compound  case  theory  remark  result
amorphous indium gallium oxide with an atomic In:Ga ratio of 2:1  In atom (with a share of the trapped electrons; neighbours O at 2.05, 2.09, 2.15 and 2.23 Å; nearest metal In at 2.91 Å; 2.16 Å from the defect) at an O vacancy with one H 2.6 Å away (charge -1; as H on metal; the missing O was bonded to 3 In and 1 Ga; the metals nearest to the vacant site are In at 1.7 Å, Ga at 2.2 Å, In at 2.2 Å, Ga at 2.5 Å and Ga at 3.5 Å)  LAK ΔSCF on r²SCAN geometries  not checked against measurements; a learned potential made the glass; metals trap two of the electrons, and in HSE06 such forms are almost never as stable as charge +1; without the cell's charged background, about 0.2 eV higher per unit of positive charge  indium 3d core-level binding energy minus its mean value in the film without defects -0.51 eV
overlayer of HfO$_2$ on (001)-oriented InP terminated by indium atoms  In atom (bonded to 2 O at 2.06 to 2.32 Å and 2 P at 2.52 to 2.55 Å; 2.6 Å from the defect's centre; 0.8 Å into the InP from the interface) at interstitial H (charge +1; at the interface) in a stack  r²SCAN ΔSCF on HSE06 geometries  atoms' shifts narrowly missed their lab check; one small model of the interface  In 3d binding energy shift with respect to the same atom without the defect 0.36 eV
a-InGaZnO (In:Ga:Zn = 3:1:1)  In atom (with a share of the trapped electrons; neighbours O at 2.13, 2.20 and 2.30 Å; nearest metal In at 2.93 Å; 3.19 Å from the defect) at interstitial H (charge -1; as a hydroxyl; nearest metals Ga at 2.6 Å, Ga at 2.7 Å, In at 2.7 Å, In at 2.8 Å and In at 3.2 Å)  HSE06 ΔSCF on r²SCAN geometries  not checked against measurements; a learned potential made the glass; metals trap two of the electrons, and in HSE06 such forms are almost never as stable as charge +1; without the cell's charged background, about 0.2 eV higher per unit of positive charge  indium 3d core-level binding energy minus its mean value in the film without defects -0.13 eV
CuAu-I ordered In$_{0.5}$Ga$_{0.5}$As  ($\mathrm{Te_{As}}$–$\mathrm{v_{Ga}}$) defect complex, In and Ga in alternate (001) planes (the real alloy is mostly random), charge -2, atom: In with 3 As at 2.62 to 2.63 Å and 1 Te at 2.80 Å, 2.8 Å from the defect  r²SCAN ΔSCF  such values missed their lab check, which had only other elements; one k-point can split like atoms by about 0.3 eV  change in indium 3d binding energy from its perfect-crystal value -0.25 eV; initial-state contribution to the In 3d core-level shift relative to the perfect crystal -0.24 eV; final-state contribution to the In 3d core-level shift relative to the perfect crystal -0.01 eV
amorphous indium zinc oxide with an atomic In:Zn ratio of 1:2  In atom (with a share of the trapped electrons; neighbours O at 2.06, 2.18 and 2.23 Å; nearest metal Zn at 2.64 Å; 1.6 Å from the defect) at an O vacancy with one H 4.2 Å away (charge -1; as H on metal; the missing O was bonded to 2 In and 2 Zn; the metals nearest to the vacant site are In at 1.6 Å, Zn at 2.0 Å, Zn at 2.5 Å, In at 3.1 Å and Zn at 3.3 Å)  HSE06 ΔSCF on r²SCAN geometries  not checked against measurements; a learned potential made the glass; it may ionize in a larger cell; metals trap two of the electrons, and in HSE06 such forms are almost never as stable as charge +1; without the cell's charged background, about 0.2 eV higher per unit of positive charge  indium 3d core-level binding energy minus its mean value in the film without defects -0.50 eV
amorphous In-Zn oxide (In:Zn = 1:1)  In atom (with a share of the trapped electrons; neighbours O at 2.16, 2.26, 2.27, 2.29 and 2.29 Å; nearest metal Zn at 3.13 Å; 1.96 Å from the defect) at an O vacancy (charge 0; the missing O was bonded to 3 In; nearest metals In at 2.0 Å, In at 2.3 Å, In at 2.6 Å, Zn at 3.2 Å and Zn at 3.3 Å)  r²SCAN ΔSCF  not checked against measurements; a learned potential made the glass; it may ionize in a larger cell  indium 3d core-level binding energy minus its mean value in the film without defects -0.58 eV
amorphous indium zinc oxide with an atomic In:Zn ratio of 2:1  In atom (neighbours O at 2.05, 2.11, 2.12, 2.20 and 2.33 Å; nearest metal Zn at 3.03 Å; 2.74 Å from the defect) at interstitial H (charge +1; as a hydroxyl; nearest metals In at 2.6 Å, In at 2.6 Å, In at 2.7 Å, Zn at 2.8 Å and Zn at 2.9 Å)  LAK ΔSCF on r²SCAN geometries  not checked against measurements; a learned potential made the glass; without the cell's charged background, about 0.2 eV higher per unit of positive charge  indium 3d core-level binding energy minus its mean value in the film without defects 0.32 eV
a-HfO$_2$ on a-InGaZnO$_4$  In atom (bonded to 4 O at 2.16 to 2.34 Å and 1 Ga at 2.77 Å; 1.9 Å from the defect's centre; 6.3 Å into the amorphous InGaZnO4 from the other interface) at an O vacancy (charge 0; 6.3 Å into the amorphous InGaZnO4 from the interface) in a stack  HSE06 ΔSCF  atoms' shifts narrowly missed their lab check; one small model of the interface; includes a wider rearrangement of the stack  ΔBE(In 3d) vs. the interior mean of defect-free amorphous InGaZnO$_4$ 0.01 eV
amorphous In-Ga oxide (In:Ga = 3:1)  In atom (neighbours O at 2.04, 2.07, 2.09, 2.26 and 2.29 Å; nearest metal Ga at 3.09 Å; 2.31 Å from the defect) at an O vacancy (charge +2; the missing O was bonded to 2 In and 2 Ga; nearest metals Ga at 2.3 Å, In at 2.3 Å, Ga at 2.4 Å, In at 2.6 Å and Ga at 3.4 Å)  LAK ΔSCF on r²SCAN geometries  not checked against measurements; a learned potential made the glass; includes a lasting rearrangement of the glass; without the cell's charged background, about 0.2 eV higher per unit of positive charge  indium 3d core-level binding energy minus its mean value in the film without defects 0.43 eV
a-InGaZnO (In:Ga:Zn = 2:3:1)  In atom (with a share of the trapped electrons; neighbours O at 2.14, 2.15, 2.19 and 2.23 Å; nearest metal In at 2.92 Å; 2.05 Å from the defect) at an O vacancy holding one H (charge -1; as H on metal; the missing O was bonded to 2 In and 2 Ga; nearest metals In at 1.6 Å, In at 2.1 Å, Ga at 2.2 Å, Ga at 2.3 Å and Zn at 3.4 Å)  LAK ΔSCF on r²SCAN geometries  not checked against measurements; a learned potential made the glass; metals trap two of the electrons, and in HSE06 such forms are almost never as stable as charge +1; without the cell's charged background, about 0.2 eV higher per unit of positive charge  indium 3d core-level binding energy minus its mean value in the film without defects -0.75 eV
amorphous In-Ga-Zn oxide (In:Ga:Zn = 1:1:2)  metal atom (of those within 4 Å) whose 1s level changes most at an O vacancy (charge +2)  r²SCAN ΔSCF  not checked against measurements; a learned potential made the glass; without the cell's charged background, about 0.2 eV higher per unit of positive charge; most sites include a lasting rearrangement of the glass  In 3d binding energy minus its mean value in the defect-free film (averaged over 7 In sites) 0.23 eV; lowest In 3d chemical shift from the mean indium binding energy in the defect-free film (7 sites where the atom is indium) -0.47 eV; In 3d chemical shift with respect to the average In 3d binding energy in the defect-free film, highest of 7 sites where that atom is indium 0.84 eV
amorphous In-Ga-Zn oxide (In:Ga:Zn = 1:2:1)  In atom (neighbours O at 2.13, 2.15, 2.22, 2.36 and 2.64 Å; H at 1.70 Å; nearest metal Zn at 2.87 Å; 1.7 Å from the defect) at interstitial H (charge -1; as H on metal; nearest metals In at 1.7 Å, Ga at 2.5 Å, Ga at 3.1 Å, Ga at 3.1 Å and In at 3.2 Å)  r²SCAN ΔSCF  not checked against measurements; a learned potential made the glass; usually not the lowest form at this charge; without the cell's charged background, about 0.2 eV higher per unit of positive charge  indium 3d core-level binding energy minus its mean value in the film without defects -0.26 eV
amorphous indium zinc oxide with an atomic In:Zn ratio of 5:1  In atom (neighbours O at 2.12, 2.15, 2.19, 2.20, 2.22 and 2.26 Å; nearest metal Zn at 2.89 Å), defect-free, quenched sample 7  HSE06 ΔSCF on r²SCAN geometries  not checked against measurements; a learned potential made the glass  indium 3d core-level binding energy minus its mean value in the film without defects -0.34 eV
a-InGaZnO (In:Ga:Zn = 2:1:3)  In atom (with a share of the trapped electrons; neighbours O at 2.18, 2.20, 2.27 and 2.34 Å; nearest metal Zn at 2.80 Å; 4.44 Å from the defect) at interstitial H (charge -1; as a hydroxyl; nearest metals Zn at 2.3 Å, Zn at 2.3 Å, Zn at 2.5 Å, Zn at 2.6 Å and Zn at 2.8 Å)  LAK ΔSCF on r²SCAN geometries  not checked against measurements; a learned potential made the glass; metals trap two of the electrons, and in HSE06 such forms are almost never as stable as charge +1; includes a lasting rearrangement of the glass; without the cell's charged background, about 0.2 eV higher per unit of positive charge  indium 3d core-level binding energy minus its mean value in the film without defects -0.10 eV
a-InGaZnO (In:Ga:Zn = 3:2:1)  In atom (with a share of the trapped electrons; neighbours O at 2.11, 2.13 and 2.18 Å; nearest metal In at 2.88 Å; 3.01 Å from the defect) at interstitial H (charge -1; as a hydroxyl; nearest metals Ga at 2.6 Å, In at 2.7 Å, In at 2.8 Å, In at 3.0 Å and In at 3.4 Å)  LAK ΔSCF on r²SCAN geometries  not checked against measurements; a learned potential made the glass; it may ionize in a larger cell; metals trap two of the electrons, and in HSE06 such forms are almost never as stable as charge +1; without the cell's charged background, about 0.2 eV higher per unit of positive charge  indium 3d core-level binding energy minus its mean value in the film without defects -0.93 eV
a-InGaZnO (In:Ga:Zn = 2:1:2)  In atom (with a share of the trapped electrons; neighbours O at 2.09, 2.16 and 2.19 Å; nearest metal Zn at 2.71 Å; 2.82 Å from the defect) at an O vacancy holding one H (charge -1; as H on metal; the missing O was bonded to 1 Ga and 3 Zn; nearest metals Zn at 1.7 Å, Ga at 2.1 Å, Zn at 2.5 Å, Zn at 2.8 Å and In at 2.8 Å)  r²SCAN ΔSCF  not checked against measurements; a learned potential made the glass; it may ionize in a larger cell; metals trap two of the electrons, and in HSE06 such forms are almost never as stable as charge +1; without the cell's charged background, about 0.2 eV higher per unit of positive charge  indium 3d core-level binding energy minus its mean value in the film without defects -0.06 eV
amorphous indium gallium oxide with an atomic In:Ga ratio of 1:2  In atom (neighbours O at 2.07, 2.12, 2.14, 2.19 and 2.26 Å; nearest metal Ga at 2.95 Å; 2.86 Å from the defect) at interstitial H (charge +1; as a hydroxyl; nearest metals Ga at 2.5 Å, In at 2.9 Å, In at 2.9 Å, Ga at 3.0 Å and Ga at 3.2 Å)  r²SCAN ΔSCF  not checked against measurements; a learned potential made the glass; the structure isn't a minimum in HSE06; without the cell's charged background, about 0.2 eV higher per unit of positive charge  indium 3d core-level binding energy minus its mean value in the film without defects 0.16 eV
InP (indium phosphide)  ($\mathrm{P_{In}}$–$\mathrm{H_{i}}$) defect complex, charge +1, atom: In with 4 P at 2.54 to 2.65 Å, 4.1 Å from the defect  r²SCAN ΔSCF  such values missed their lab check, which had only other elements; one k-point can split like atoms by about 0.3 eV  change in indium 3d binding energy from its perfect-crystal value 0.35 eV; initial-state contribution to the In 3d core-level shift relative to the perfect crystal 0.36 eV; final-state contribution to the In 3d core-level shift relative to the perfect crystal -0.01 eV
amorphous indium gallium oxide with an atomic In:Ga ratio of 1:1  In atom (neighbours O at 2.18, 2.19, 2.22, 2.23 and 2.37 Å; H at 1.76 Å; nearest metal Ga at 3.11 Å; 1.76 Å from the defect) at interstitial H (charge -1; as H on metal; nearest metals In at 1.8 Å, Ga at 2.9 Å, Ga at 3.0 Å, Ga at 3.2 Å and Ga at 3.3 Å)  LAK ΔSCF on r²SCAN geometries  not checked against measurements; a learned potential made the glass; usually not the lowest form at this charge; without the cell's charged background, about 0.2 eV higher per unit of positive charge  indium 3d core-level binding energy minus its mean value in the film without defects -0.67 eV
a-HfO$_2$ on a-InGa$_3$Zn$_2$O$_8$  In atom (bonded to 5 O at 2.06 to 2.32 Å and 1 N at 2.30 Å; bonded to the added N; 2.0 Å into the amorphous InGa3Zn2O8 from the interface) at an O vacancy with added N (charge +3; spin moment 2 μB; 0.1 Å into the amorphous HfO2 from the interface) in a stack  r²SCAN ΔSCF on HSE06 geometries  atoms' shifts narrowly missed their lab check; one small model of the interface; the mean of any spin-split line; includes a wider rearrangement of the stack; atoms move off their sites  ΔBE(In 3d) vs. the interior mean of defect-free amorphous InGa$_3$Zn$_2$O$_8$ 0.56 eV
amorphous InGaZnO$_4$ quenched at 3 K/ps  In atom (with a share of the trapped electrons; neighbours O at 2.27, 2.31 and 2.37 Å; nearest metal Zn at 3.00 Å; 2.82 Å from the defect) at interstitial H (charge -1; as a hydroxyl; nearest metals Ga at 2.3 Å, Zn at 2.4 Å, Zn at 2.5 Å, Zn at 2.6 Å and In at 2.6 Å)  LAK ΔSCF on r²SCAN geometries  not checked against measurements; a learned potential made the glass; it may ionize in a larger cell; metals trap two of the electrons, and in HSE06 such forms are almost never as stable as charge +1; without the cell's charged background, about 0.2 eV higher per unit of positive charge  indium 3d core-level binding energy minus its mean value in the film without defects -0.78 eV
amorphous In-Ga-Zn oxide (In:Ga:Zn = 4:2:3)  In atom (with a share of the trapped electrons; neighbours O at 2.14, 2.22, 2.27 and 2.36 Å; nearest metal In at 2.84 Å; 1.84 Å from the defect) at an O vacancy holding one H (charge -1; as H on metal; the missing O was bonded to 2 In and 1 Ga; nearest metals In at 1.8 Å, In at 1.8 Å, Ga at 2.1 Å, In at 3.1 Å and Ga at 3.2 Å)  r²SCAN ΔSCF  not checked against measurements; a learned potential made the glass; it may ionize in a larger cell; metals trap two of the electrons, and in HSE06 such forms are almost never as stable as charge +1; without the cell's charged background, about 0.2 eV higher per unit of positive charge  indium 3d core-level binding energy minus its mean value in the film without defects -0.16 eV
a-InGaZnO (In:Ga:Zn = 10:1:1)  In atom (neighbours O at 2.08, 2.12, 2.13 and 2.25 Å; H at 1.76 Å; nearest metal In at 3.14 Å; 1.76 Å from the defect) at an O vacancy holding one H (charge +1; as H on metal; the missing O was bonded to 2 In and 1 Ga; nearest metals In at 1.8 Å, In at 2.2 Å, Ga at 2.8 Å, In at 3.2 Å and In at 3.6 Å)  LAK ΔSCF on r²SCAN geometries  not checked against measurements; a learned potential made the glass; without the cell's charged background, about 0.2 eV higher per unit of positive charge  indium 3d core-level binding energy minus its mean value in the film without defects 0.36 eV
a-InGaZnO (In:Ga:Zn = 3:1:2)  In atom (with a share of the trapped electrons; neighbours O at 2.18, 2.25, 2.26, 2.36 and 2.43 Å; nearest metal Zn at 2.84 Å; 1.83 Å from the defect) at an O vacancy (charge 0; the missing O was bonded to 1 In and 2 Zn; nearest metals Zn at 1.7 Å, Zn at 1.8 Å, In at 1.8 Å, In at 3.2 Å and Ga at 3.5 Å)  LAK ΔSCF on r²SCAN geometries  not checked against measurements; a learned potential made the glass  indium 3d core-level binding energy minus its mean value in the film without defects 0.03 eV